{"compound": "Rb3TaS2Se2", "space_group": "Fmm2", "system": "As dopant on a S site (As_{S}), 25% As", "method": "AM05", "net spin magnetization integrated over the cell [μB]": 1, "largest atomic spin magnetic moment [μB]": 0.292}
{"compound": "Ca3PtGa3Sn2", "space_group": "P-62m", "system": "(10-10) surface plane, 18.7 Å film", "method": "r2SCAN meta-GGA", "γ_surf [J m-2]": 0.81}